[r2SCAN+rVV10] clean (0001) surface of cobalt, surface Co atom (bonded to 9 Co, and to O and C of the adsorbate; 0.1 Å above the adsorbate-free surface's top heavy atom; one of 2 alike) beside reacted W(CO)6 (split into C5O5W (on Co) and CO (on Co)), at a coverage of 1.19/nm² (remark: other products may be lower): shortest Co–Co bond length = 2.40 angstrom, longest Co–Co bond = 2.52 angstrom, length of the Co-O bond to the adsorbed species = 2.15 angstrom, length of the Co-C bond to the adsorbed species = 2.38 angstrom